First-principles data

[r²SCAN+rVV10] cesium copper chloride Cs2CuCl7 in I4/mmm: pressure derivative of the band gap = -25.9 meV/GPa, calculated V(dE_g/dV) = 0.48 eV, calculated direct band gap deformation potential ∂Eg,dir/∂ln V = 0.55 eV, bulk modulus = 18.6 GPa
[r2SCAN] Au2ScO4 in C2/c: pressure derivative of the band gap = -2.1 meV/GPa, calculated V(dE_g/dV) = 0.35 eV, calculated direct band gap deformation potential ∂Eg,dir/∂ln V = 0.66 eV, fractional change in magnetic moment per fractional change in volume = 0.20, bulk modulus = 164 GPa
[r²SCAN+rVV10] Sr2AlSbSe5 in Cmc2_1: pressure derivative of the band gap = -24.3 meV/GPa, calculated V(dE_g/dV) = 1.08 eV, calculated direct band gap deformation potential ∂Eg,dir/∂ln V = 0.06 eV, bulk modulus = 44.3 GPa
[r²SCAN+U] KMn2O4 in P-1: pressure derivative of the band gap = -11.2 meV/GPa, calculated V(dE_g/dV) = 0.88 eV, calculated direct band gap deformation potential ∂Eg,dir/∂ln V = 0.55 eV, fractional change in magnetic moment per fractional change in volume = 0.22, bulk modulus = 78.8 GPa
[r²SCAN+rVV10] SrAgBiTe3 in P21/m: pressure derivative of the band gap = 50.3 meV/GPa, calculated V(dE_g/dV) = -1.80 eV, calculated direct band gap deformation potential ∂Eg,dir/∂ln V = -2.46 eV, bulk modulus = 35.8 GPa
[r2SCAN] potassium osmium oxide K4OsO4 in C2/m: pressure derivative of the band gap = 7.1 meV/GPa, calculated V(dE_g/dV) = -0.22 eV, calculated direct band gap deformation potential ∂Eg,dir/∂ln V = -0.46 eV, fractional change in magnetic moment per fractional change in volume = 0.08, bulk modulus = 30.7 GPa
[r2SCAN] SrTiF6 (strontium hexafluorotitanate) in R-3m: pressure derivative of the band gap = 1.0 meV/GPa, calculated V(dE_g/dV) = -0.07 eV, calculated direct band gap deformation potential ∂Eg,dir/∂ln V = -0.22 eV, bulk modulus = 67.5 GPa
[r2SCAN] YF3 (yttrium fluoride) in Cmcm: pressure derivative of the band gap = 24.0 meV/GPa, calculated V(dE_g/dV) = -2.78 eV, calculated direct band gap deformation potential ∂Eg,dir/∂ln V = -4.34 eV, bulk modulus = 116 GPa
[r2SCAN] yttrium ruthenium oxide Y3RuO7 in Amm2: pressure derivative of the band gap = -3.2 meV/GPa, calculated V(dE_g/dV) = 0.38 eV, calculated direct band gap deformation potential ∂Eg,dir/∂ln V = -0.36 eV, fractional change in magnetic moment per fractional change in volume = -0.03, bulk modulus = 121 GPa
[r2SCAN] BaB2S4 in Cc: pressure derivative of the band gap = -40.1 meV/GPa, calculated V(dE_g/dV) = 1.10 eV, calculated direct band gap deformation potential ∂Eg,dir/∂ln V = 2.22 eV, bulk modulus = 27.5 GPa
[r2SCAN] lanthanum magnesium iridium oxide La5MgIr3O16 in P-1: pressure derivative of the band gap = -4.6 meV/GPa, calculated V(dE_g/dV) = 0.69 eV, calculated direct band gap deformation potential ∂Eg,dir/∂ln V = -0.29 eV, fractional change in magnetic moment per fractional change in volume = 0.29, bulk modulus = 151 GPa
[r2SCAN] CuCrHfS4 in Imma: pressure derivative of the band gap = -27.8 meV/GPa, calculated V(dE_g/dV) = 2.56 eV, calculated direct band gap deformation potential ∂Eg,dir/∂ln V = 2.56 eV, fractional change in magnetic moment per fractional change in volume = 0.44, bulk modulus = 92.2 GPa
[r2SCAN] cadmium beryllium oxide CdBeO2 in Pna2_1: pressure derivative of the band gap = 14.5 meV/GPa, calculated V(dE_g/dV) = -2.22 eV, calculated direct band gap deformation potential ∂Eg,dir/∂ln V = -2.26 eV, bulk modulus = 153 GPa
[r²SCAN+U] calcium chromium fluoride CaCr2F10 in C2: pressure derivative of the band gap = -6.3 meV/GPa, calculated V(dE_g/dV) = 0.18 eV, calculated direct band gap deformation potential ∂Eg,dir/∂ln V = 0.18 eV, fractional change in magnetic moment per fractional change in volume = 0.06, bulk modulus = 28.3 GPa
[r²SCAN+rVV10] CrSbS3 (chromium antimony trisulfide) in P2_1/m: pressure derivative of the band gap = -69.4 meV/GPa, calculated V(dE_g/dV) = 2.32 eV, calculated direct band gap deformation potential ∂Eg,dir/∂ln V = 1.37 eV, fractional change in magnetic moment per fractional change in volume = 0.16, bulk modulus = 33.5 GPa
[r2SCAN] K5H3S5O14 in C2/m: pressure derivative of the band gap = 84.5 meV/GPa, calculated V(dE_g/dV) = -1.73 eV, calculated direct band gap deformation potential ∂Eg,dir/∂ln V = -1.80 eV, bulk modulus = 20.5 GPa
[r²SCAN+U] MgNiO2 in I41/amd: pressure derivative of the band gap = 7.3 meV/GPa, calculated V(dE_g/dV) = -1.38 eV, calculated direct band gap deformation potential ∂Eg,dir/∂ln V = -1.80 eV, fractional change in magnetic moment per fractional change in volume = 0.08, bulk modulus = 189 GPa
[r²SCAN+rVV10] C16H16N2O4 in P-1: pressure derivative of the band gap = -118 meV/GPa, calculated V(dE_g/dV) = 1.56 eV, calculated direct band gap deformation potential ∂Eg,dir/∂ln V = 0.95 eV, bulk modulus = 13.3 GPa
[r2SCAN] Nb12WO33 in C2: pressure derivative of the band gap = 10.8 meV/GPa, calculated V(dE_g/dV) = -1.83 eV, calculated direct band gap deformation potential ∂Eg,dir/∂ln V = -1.75 eV, bulk modulus = 170 GPa
[r2SCAN] VIrGe in F-43m: pressure derivative of the band gap = -2.9 meV/GPa, calculated V(dE_g/dV) = 0.59 eV, calculated direct band gap deformation potential ∂Eg,dir/∂ln V = -1.04 eV, bulk modulus = 205 GPa
[r²SCAN+U] chromium iridium fluoride CrIrF6 in R-3: pressure derivative of the band gap = 46.9 meV/GPa, calculated V(dE_g/dV) = -2.49 eV, calculated direct band gap deformation potential ∂Eg,dir/∂ln V = -3.10 eV, fractional change in magnetic moment per fractional change in volume = 0.10, bulk modulus = 53.2 GPa
[r²SCAN+rVV10] Ag2GaAsSe4 in I-4: pressure derivative of the band gap = 5.0 meV/GPa, calculated V(dE_g/dV) = -0.28 eV, calculated direct band gap deformation potential ∂Eg,dir/∂ln V = 2.12 eV, bulk modulus = 55.9 GPa
[r2SCAN] Ba3CuNb2O9 (barium copper niobate) in C2/m: pressure derivative of the band gap = -7.6 meV/GPa, calculated V(dE_g/dV) = 1.07 eV, calculated direct band gap deformation potential ∂Eg,dir/∂ln V = 1.14 eV, fractional change in magnetic moment per fractional change in volume = -0.07, bulk modulus = 139 GPa
[r²SCAN+rVV10] WOBr4 (tungsten oxytetrabromide) in I4: pressure derivative of the band gap = -118 meV/GPa, calculated V(dE_g/dV) = 1.88 eV, calculated direct band gap deformation potential ∂Eg,dir/∂ln V = 1.88 eV, bulk modulus = 16.0 GPa